cubic Laves phase Co2Y; MGGAC; total magnetic moment per atom: 0.62 μB per atom; vs experiment: Co2Y (amorphous): saturation moment per atom 1.07 μB (approximate, moment per Co atom)